When Li on Ga's site in wurtzite GaN (P63mc) (charge -2, C3v symmetry, atom: the defect's Li, with 4 N as neighbours) is calculated with r2SCAN, the maximum eigenvalue of the atom's 3×3 on-site Hessian block (all other atoms frozen) is 5.92 eV/Å², the intermediate principal value of the onsite force-constant tensor Φ$_{ii}$ (all other atoms clamped) is 5.91 eV/Å² and the on-site IFC (softest axis, other atoms fixed) is 5.46 eV/Å².